- Sr2SnS4 (space group Ama2), (110) surface: r2SCAN+rVV10 surface energy per unit area 0.48 J m-2
- CaTi<sub>3</sub>Bi<sub>4</sub> (space group #69), (001) face: r2SCAN meta-GGA surface energy per unit area 0.28 J m-2
- Cu<sub>6</sub>I<sub>5</sub>Br (space group #8), (010) face: r2SCAN+rVV10 (remark: perhaps lowered by a distortion) surface energy per unit area 0.24 J m-2
- Mg<sub>5</sub>Se<sub>4</sub>S (space group #71), (103) face: r2SCAN+rVV10 surface energy per unit area 0.65 J m-2
- In<sub>2</sub>TeS<sub>2</sub> (space group #160), (0001) face: r2SCAN+rVV10 (remark: may be polar) surface energy per unit area 0.25 J m-2
- Zr<sub>8</sub>Bi (space group #139), (110) face: r2SCAN meta-GGA surface energy per unit area 1.33 J m-2
- PtAgBi<sub>2</sub> (space group #164), (01-11) face: r2SCAN+rVV10 surface energy per unit area 0.82 J m-2
- ScMn6GaGe5 (space group P-6m2), (20-21) surface: r2SCAN meta-GGA surface energy per unit area 1.46 J m-2
- CaCu<sub>3</sub>Rh<sub>4</sub>O<sub>12</sub> (space group #204), (100) face: r2SCAN meta-GGA surface energy per unit area 1.35 J m-2
- Sc<sub>2</sub>Fe<sub>3</sub>Al (space group #194), (10-10) face: r2SCAN meta-GGA surface energy per unit area 1.87 J m-2
- Zr<sub>5</sub>Sn<sub>4</sub> (space group #193), (10-12) face: r2SCAN meta-GGA surface energy per unit area 1.47 J m-2
- Mn<sub>2</sub>VAl (space group #225), (100) face: r2SCAN meta-GGA surface energy per unit area 1.93 J m-2
- Sm<sub>4</sub>InSe<sub>2</sub> (space group #63), (131) face: r2SCAN+rVV10 surface energy per unit area 1.02 J m-2
- V<sub>2</sub>PtC (space group #194), (0001) face: r2SCAN meta-GGA surface energy per unit area 2.31 J m-2
- (11-1) NbIrSr2O6 surface (space group C2/m, no. 12): r2SCAN meta-GGA surface energy per unit area 1.41 J m-2
- CuSb<sub>2</sub>F<sub>12</sub> (space group #2), (101) face: r2SCAN+rVV10 surface energy per unit area 0.24 J m-2
- Cu<sub>2</sub>SnSe<sub>2</sub>S (space group #36), (310) face: r2SCAN meta-GGA surface energy per unit area 0.32 J m-2
- Fe<sub>4</sub>CoGa (space group #123), (101) face: r2SCAN meta-GGA surface energy per unit area 2.16 J m-2
- Dy<sub>4</sub>HgS<sub>2</sub> (space group #63), (130) face: r2SCAN meta-GGA surface energy per unit area 0.91 J m-2
- gamma-Ca<sub>2</sub>SiO<sub>4</sub> (space group #62), (100) face: r2SCAN meta-GGA surface energy per unit area 1.08 J m-2
- Ti<sub>5</sub>In<sub>4</sub>Ga (space group #123), (110) face: r2SCAN meta-GGA surface energy per unit area 1.25 J m-2
- Y3Si (space group Pnma), (210) surface: r2SCAN meta-GGA surface energy per unit area 1.30 J m-2
- Ag<sub>2</sub>ZrTeO<sub>6</sub> (space group #148), (01-15) face: r2SCAN meta-GGA (remark: may be polar) surface energy per unit area 1.22 J m-2
- Li3FeSi2O7 (space group P63), (0001) surface: r2SCAN meta-GGA (remark: may be polar) surface energy per unit area 1.22 J m-2